First-principles data

1. outward diffusion of B at the Al/Sc-terminated Al3Sc(111) surface, 1.1 B atoms/nm², from its most stable site up to 2.15 Å deep to that on the surface: rev-vdW-DF2 + harmonic transition-state theory (remark: not checked against measurements; a host atom moved far off its site) log10 k (k in s⁻¹) at 200 °C 5.7, log10 k (k in s⁻¹) at 300 °C 7.0, log10 k (k in s⁻¹) at 400 °C 7.9
2. oxygen atom at a regular site near the amorphous HfO2/amorphous InGa3Zn2O8 interface, 5.5 Å into the amorphous HfO2 from interface 2, total charge +1, reaction: O-H → H on another O, sought towards the channel's middle: r2SCAN + harmonic transition-state theory (remark: one path at one site in one model; only H's modes are counted, with one too many at the saddle; no tunnelling; not checked against measurements) deuterium kinetic isotope effect (kH/kD) for the backward reaction at 125 °C 1.0, deuterium kinetic isotope effect (kH/kD) for the backward reaction at 400 °C 1.0
3. Y-doped polar orthorhombic ZrO2 (Pca2₁) with Y on 6.25% of cation sites and charge-compensating vacancies on 1.56% of O sites, (111) film at -3% biaxial strain, one quasi-random Zr30Y2O63 cell, uniform polarization reversal through the tetragonal structure: r2SCAN+rVV10 volume per cation site at the transition state 33.41 Å3, calculated electronic band gap (at the transition state) 4.0 eV
4. Cu at the Σ11 (113)[1-10] symmetric tilt grain boundary in fcc Al, one solute atom per 0.93 nm²: PBEsol (remark: the same calculation in r2SCAN missed its lab check) energy change on moving the solute from a substitutional site in bulk Al to the most stable segregation site -0.06 eV
5. CuCl2(001), top Cu atom (originally bonded to 4 Cl) carrying 1 NMe3, 1.67 nm² cell: r2SCAN+rVV10 (remark: a lower magnetic state may exist; a state may be metastable) Cu Bader charge 1.00 e, overall QTAIM (Bader) charge of the ligands 0.26 e, displacement of the Cu atom toward the vacuum 1.63 Å, d_min(Cu–surface) 2.28 Å, remaining back-bond count of the Cu atom to the surface 4
6. the aqueous cleavage of the Si-Si bond of Si(OSiH3)3-SiH3 (a cluster model of silicon under its native oxide) by F⁻, 3 further explicit waters, etchant at 1 mol/L, associative path: PBE0-D3(BJ)/SMD//B3LYP-D4 (remark: this method missed its lab check) ΔG‡(25 °C, largest rise from reactants or any earlier minimum) 74.7 kJ mol⁻¹, log10 of the per-bond transition state theory rate in s⁻¹ at 25 °C in 1 M etchant -0.3
7. amorphous In-Ga-Zn-O (In:Ga:Zn = 10:1:1), In atom (bonded to 5 O at 2.08 to 2.21 Å), defect-free, quenched sample 4: HSE06 on r2SCAN geometries (remark: such values missed their lab check, which had only other elements; a learned potential made the glass; the sign means little, as η is near 1) C_Q(¹¹⁵In) -237 MHz
8. nickel monosilicide (NiSi) (space group Pnma), Pt_Ni–Pt_Ni defect pair, MnP type structure, 96-site supercell, 2.82 Å apart, on lattice sites 2.69 Å apart, sharing 2 host neighbours: r²SCAN V_rel(pair) − ΣV_rel(isolated defects) 0.1 Å3, maximum host-atom displacement 0.14 Å, QTAIM atomic charge q(Pt) -1.58 e, minimum Pt-Si distance 2.37 Å, distance of the platinum atom from its nominal lattice position 0.07 Å
9. amorphous Si3N4 with 4.3 NH2 and 4.3 NH per nm², reaction N-H* + Ru(EtCp)(dmpd) → N-Ru(dmpd)* + EtCpH (Ru(EtCp)(dmpd) = (2,4-dimethylpentadienyl)(ethylcyclopentadienyl)ruthenium) at a full inhibitor layer of acetylacetone (enol) (bound by Hacac + NH2* → C5H7O2* + NH3; 3.4 per nm²), less one molecule per cell,, 1.16 nm² cell, gas at 10 Pa: transition-state theory on r2SCAN+rVV10 (remark: not checked against measurements; a spectator ligand has slipped on or left its metal; crowded by its periodic images; its edge-sharing tetrahedra may be unusually reactive; one patch of a glass that a learned potential made; the slab has a lower form; with estimated vibrations) log10 of the site-normalised net rate (s⁻¹) at 150 °C, parallel reactions not considered -33.5, log10 of the site-normalised net rate (s⁻¹) at 250 °C, parallel reactions not considered -27.6, log10 of the site-normalised net rate (s⁻¹) at 350 °C, parallel reactions not considered -23.6
10. Ru(0001), with a quarter layer of O in hcp hollows (2×2), C atom (bonded to O and Ru, and to 3 Ru of the surface; one of 2 alike) of intact adsorbed RuCpEt(CO)2, coverage 0.99 per nm²: r2SCAN ΔSCF on r2SCAN+rVV10 geometries (remark: its lab check passed, but had no case like this; at best metastable, as a reacted form is lower) C 1s BE (vs. EF, one-point calibration to experiment) 285.48 eV
11. Si(100)-(2×1) with two F atoms per dimer, one at each end, Al atom (in C2H6Al; bonded to 2 C, and to 2 F of the surface) of reacted AlMe3 (split into C2H6AlF (with F from the slab, on F) and CH3 (on Si)), coverage 0.85 per nm²: r2SCAN ΔSCF on r2SCAN+rVV10 geometries (remark: its lab check passed, but had no case like this; its calibration, in a metal, may not carry over; other products may be lower) Al 2p3/2 BE (vs. E_vac of the adsorbate-free surface, one-point calibration to experiment) 79.70 eV
12. low-density amorphous InGaZnO4 (5.24 g/cm³), Ga atom (bonded to 4 O; 3.42 Å from the defect) at an O vacancy holding one H (charge -1; as H on metal; the missing O was bonded to 1 In, 1 Ga and 1 Zn; nearest metals Ga at 1.8 Å, Zn at 2.1 Å, In at 2.3 Å, Zn at 2.9 Å and Zn at 3.2 Å): LAK on r2SCAN geometries (remark: such values missed their lab check; a learned potential made the glass; it may ionize in a larger cell; metals trap two of the electrons, and in HSE06 such forms are almost never as stable as charge +1) quadrupole interaction constant C_Q of the ⁷¹Ga nucleus -20.4 MHz
13. the aqueous oxidation of the Si-Si bond of Si(SiH3)(PH2)(OH)-SiH3 (a cluster model of silicon with phosphorus) by H2O2, 3 further explicit waters, etchant at 1 mol/L, multistep oxidation: ωB97M-V/SMD//B3LYP-D4 (remark: this method missed its lab check) gas-phase electronic energy component of the Gibbs free energy of activation at 25 °C 39.7 kJ mol⁻¹, solvation part of ΔG_act (continuum model, T = 25 °C) 18.9 kJ mol⁻¹, ZPE contribution to ΔG‡ at 25 °C -1.2 kJ mol⁻¹, thermal contribution to the activation enthalpy (excluding zero-point energy) at 25 °C -0.1 kJ mol⁻¹, entropic contribution (−TΔS‡) to the Gibbs free energy of activation at 25 °C 52.9 kJ mol⁻¹
14. one Ag atom on a free-standing trigonal-prismatic (1H) WSe2 monolayer lacking one Se atom in the upper face and the Se atom directly beneath it, where it lands, in a periodic sheet of 79 atoms: r2SCAN+rVV10 HOMO energy relative to the vacuum level on the atom's side -4.42 eV, energy of the lowest unoccupied state referenced to the atom-side vacuum level -3.98 eV
15. gaseous ZrCl3Br, name: bromotrichlorozirconium: CCSD(T)//ωB97X-D3(BJ) vertical ionization energy 11.31 eV
16. the gas-phase dissociative ionization e⁻ + CFBr2 → CFBr + Br⁺ + 2 e⁻: ωB97M-V//ωB97X-D3(BJ) (remark: not checked against measurements) reaction threshold energy from thermochemistry at 0 K 13.51 eV